Computed values

r2SCAN+rVV10 gives KP3I4 (space group P21/c) an atomic volume of 36.1 Å³/atom.
r2SCAN+U predicts that F8 Mn2 Na8 O3 Zn1 (space group P3m1) has a modulus of rigidity (G) of 28 GPa and a modulus of elasticity of 74 GPa.
r2SCAN predicts that the holmium copper oxide Ho₂CuO₄ (space group I4/mmm) (remark: 4f moments left out) has a maximum local magnetic moment of 0.48 μ_B, a saturation magnetisation μ_0M_s of 0.00 T and an energy by which FM order is favored over the best competing order of -48.1 meV per magnetic atom.
r2SCAN gives the titanium iron antimonide TiFeSb (space group F-43m) a formation enthalpy of -0.36 eV atom⁻¹.
r2SCAN+U predicts that LiMn2FeO4 (space group Ama2) has a calculated density of 4.07 g/cm³.
r2SCAN+U gives the copper iron oxide CuFeO₃ (space group P6₃/mmc) a stabilisation energy of the lowest-energy order found (collinear or non-collinear) with respect to the candidate's own magnetic order of 56.2 meV per magnetic atom, a frozen-geometry noncollinear (NCL) energy gain of 0.0 meV per magnetic atom, an energy gain of noncollinear order over the lowest collinear state of 0.0 meV per magnetic atom, an energy gain of noncoplanar order over the lowest coplanar or collinear state of 0.0 meV per magnetic atom, a magnetisation μ₀M with spins free to rotate of 0.07 T and a net moment per magnetic atom from an unconstrained noncollinear calculation of 0.17 μ_B.
r2SCAN+rVV10 predicts that H1 Hf1 O1 (1 0 3) (space group P-4m2) has a surface energy σ of 1.76 J/m2.
r2SCAN predicts that Li2NiSn (space group F-43m) has a formation enthalpy of -0.32 eV atom⁻¹.
r2SCAN+DMFT at 600 K with a fixed double counting, paramagnetic predicts that K1 N12 Sr5 Ti4 V2 (space group P4mm) (double counting: fixed, bands: r2scan, kelvin: 600) has a largest long-time local moment (z component, paramagnetic DMFT) of 0.46 μ_B and a largest equal-time local moment along one axis in DMFT of 1.65 μ_B.
r2SCAN gives the chromium nickel carbide CrNiC (space group Pc) a formation enthalpy of 0.07 eV atom⁻¹.
r2SCAN+U predicts that the neodymium copper oxide NdCuO₃ (space group Imma) has an atomic volume of 11.2 Å³/atom.
r2SCAN gives the chromium manganese hydride Cr₂Mn₃H₅ (space group P-3m1) a calculated density of 6.07 g/cm³, an energy above the convex hull of competing phases of 47 meV atom⁻¹, a cohesive energy (E_coh) of 2.82 eV atom⁻¹ and a Fermi-level density of states of 0.47 per eV per atom.